First-principles data

* orthorhombic Pt<sub>2</sub>HfSi (space group Cmcm), partner: MgO(001): a learned potential, on a structure that it relaxed and DFT didn't interfacial adhesion work W<sub>adh</sub> with MgO(001) (relaxed and evaluated with an ML potential, without DFT relaxation) 0.95 J m-2, wetting ratio W<sub>ad</sub>/2γ with MgO(001) (ML potential at its own optimized geometry, not DFT-optimized) 0.19, MLIP-predicted interfacial energy γ with MgO(001) for a geometry optimized by the MLIP rather than DFT 2.75 J m-2